Simulation summary

Task: estimate the r²SCAN result for CaNiAs2 (P4/nmm).
Answer: size of the Ni NMR quadrupolar coupling C_Q 6.94 MHz and highest zero-field quadrupole resonance frequency of the Ni nuclei 3.47 MHz